DFT results

Q: What does PBEsol give for Rb2TiBr4I2 (C2/m, No. 12)?
A: The energy of formation is -1.52 eV/atom.